DFT results

Crystal	Case	Method	Remark	Result
otherwise hydrogen-covered silicon (001)-(2×1) surface with SB steps in the nonrebonded configuration	reaction NH3(g) → NH2* + H* (dissociative adsorption) at two neighbouring atoms of a step's edge (bare Si and bare Si), 4.73 nm² surface cell	HSE06-D3(BJ)//r²SCAN+rVV10	r2SCAN+rVV10 missed its lab check on barriers; a spin crossing wasn't calculated	energy barrier measured from the adsorbed state 0.56 eV; E_TS relative to separated reactants -0.98 eV; backward reaction barrier 1.47 eV
α-cristobalite SiO2(101) with single silanols (one OH per surface Si) at 4.9 per nm²	reaction O-HfI3* + H2O + H2O → O-HfI2(OH)* + HI + H2O (co-reactant's ligand exchange; following O-H* + HfI4 → O-HfI3* + HI; the grafted Hf is bonded to one O and one OH of the surface), 1.63 nm² surface cell	HSE06-D3(BJ)//r²SCAN+rVV10	r2SCAN+rVV10 missed its lab check on barriers; the saddle covers only part of the step; the saddle may be that of another motion	energy barrier measured from the adsorbed state 1.04 eV; E_TS relative to separated reactants -0.70 eV; energetic span of the reaction path, desorption included (largest rise from any state to a later one) 1.98 eV